HSE06 gives Al2GeSe [P-4m2] a hole Fermi surface complexity factor (HSE06) of 1.5, a smallest eigenvalue of the HSE06 hole effective mass tensor of 0.35 m_0, a HSE06-calculated hole mass m_h along the highest-mass direction of 0.81 m_0, a minimum same-k energy spacing between the topmost valence band and the next near the valence band maximum in HSE06 of 0.11 eV, an assured N_v*K* for holes (HSE06) of 1.3 and an assured hole DOS mass m_dh calculated with the HSE06 hybrid functional of 0.53 m_0.

HSE06 gives rhombohedral SnTe a hole Fermi surface complexity factor (HSE06) of 4.2, a smallest eigenvalue of the HSE06 hole effective mass tensor of 0.05 m_0, a HSE06-calculated hole mass m_h along the highest-mass direction of 0.09 m_0, a minimum same-k energy spacing between the topmost valence band and the next near the valence band maximum in HSE06 of 1.70 eV, an assured N_v*K* for holes (HSE06) of 3.9 and an assured hole DOS mass m_dh calculated with the HSE06 hybrid functional of 0.17 m_0.

HSE06 gives Sr8Sb4SeS [I-4] (carriers: both) a hole Fermi surface complexity factor (HSE06) of 0.8, an assured N_v*K* for holes (HSE06) of 0.8, a minimum same-k energy spacing between the topmost valence band and the next near the valence band maximum in HSE06 of 0.15 eV and a HSE06 max(m*_DOS,e, m*_DOS,h) of 0.40 m_0.

HSE06 predicts that Au2BaSiSe4 [I222] has a hole Fermi surface complexity factor (HSE06) of 1.3, a smallest eigenvalue of the HSE06 hole effective mass tensor of 0.25 m_0, a HSE06-calculated hole mass m_h along the highest-mass direction of 1.31 m_0, a minimum same-k energy spacing between the topmost valence band and the next near the valence band maximum in HSE06 of 1.18 eV, an assured N_v*K* for holes (HSE06) of 1.3 and an assured hole DOS mass m_dh calculated with the HSE06 hybrid functional of 0.50 m_0.

HSE06 gives SiSeS [P21/c] a hole Fermi surface complexity factor (HSE06) of 5.9, a smallest eigenvalue of the HSE06 hole effective mass tensor of 2.30 m_0, a HSE06-calculated hole mass m_h along the highest-mass direction of 3.64 m_0, a minimum same-k energy spacing between the topmost valence band and the next near the valence band maximum in HSE06 of 0.01 eV, an assured N_v*K* for holes (HSE06) of 4.2 and an assured hole DOS mass m_dh calculated with the HSE06 hybrid functional of 6.49 m_0.

HSE06 gives Sr6PbFe4O10Br4Cl2 [P-4m2] (remark: without spin-orbit coupling) a hole Fermi surface complexity factor (HSE06) of 2.3, a smallest eigenvalue of the HSE06 hole effective mass tensor of 0.33 m_0, a minimum same-k energy spacing between the topmost valence band and the next near the valence band maximum in HSE06 of 1.14 eV, an assured N_v*K* for holes (HSE06) of 2.3 and an assured hole DOS mass m_dh calculated with the HSE06 hybrid functional of 0.87 m_0.

HSE06 predicts that ZrSe2S [P21/m] (carriers: both) has a hole Fermi surface complexity factor (HSE06) of 3.6, an assured N_v*K* for holes (HSE06) of 3.6, a minimum same-k energy spacing between the topmost valence band and the next near the valence band maximum in HSE06 of 0.02 eV, a HSE06-calculated contrast of electron vs. hole directions of 77.4 and a larger of the average electron and hole effective masses in HSE06 of 1.66 m_0.

HSE06 predicts that BeBON [P-6m2] has a hole Fermi surface complexity factor (HSE06) of 2.7, a smallest eigenvalue of the HSE06 hole effective mass tensor of 0.72 m_0, a HSE06-calculated hole mass m_h along the highest-mass direction of 5.27 m_0, a minimum same-k energy spacing between the topmost valence band and the next near the valence band maximum in HSE06 of 1.19 eV, an assured N_v*K* for holes (HSE06) of 2.7 and an assured hole DOS mass m_dh calculated with the HSE06 hybrid functional of 1.97 m_0.

HSE06 predicts that defect chalcopyrite In2ZnTe4 (carriers: both) has a hole Fermi surface complexity factor (HSE06) of 0.9, an assured N_v*K* for holes (HSE06) of 0.9, a minimum same-k energy spacing between the topmost valence band and the next near the valence band maximum in HSE06 of 0.05 eV and a larger of the average electron and hole effective masses in HSE06 of 0.49 m_0.

HSE06 gives Ca2NaSbO [P4/mmm] a hole Fermi surface complexity factor (HSE06) of 1.5, a smallest eigenvalue of the HSE06 hole effective mass tensor of 0.13 m_0, a HSE06-calculated hole mass m_h along the highest-mass direction of 0.52 m_0, a minimum same-k energy spacing between the topmost valence band and the next near the valence band maximum in HSE06 of 0.02 eV, an assured N_v*K* for holes (HSE06) of 1.5 and an assured hole DOS mass m_dh calculated with the HSE06 hybrid functional of 0.34 m_0.

HSE06 predicts that Cd3Te2S [Cc] has a hole Fermi surface complexity factor (HSE06) of 1.0, a smallest eigenvalue of the HSE06 hole effective mass tensor of 0.32 m_0, a HSE06-calculated hole mass m_h along the highest-mass direction of 1.10 m_0, a minimum same-k energy spacing between the topmost valence band and the next near the valence band maximum in HSE06 of 0.08 eV, an assured N_v*K* for holes (HSE06) of 1.0 and an assured hole DOS mass m_dh calculated with the HSE06 hybrid functional of 0.55 m_0.

HSE06 predicts that LiRhO2 [Fd-3m] has a hole Fermi surface complexity factor (HSE06) of 4.1, a smallest eigenvalue of the HSE06 hole effective mass tensor of 4.87 m_0, a HSE06-calculated hole mass m_h along the highest-mass direction of 4.87 m_0, a minimum same-k energy spacing between the topmost valence band and the next near the valence band maximum in HSE06 of 0.00 eV, an assured N_v*K* for holes (HSE06) of 4.1 and an assured hole DOS mass m_dh calculated with the HSE06 hybrid functional of 10.47 m_0.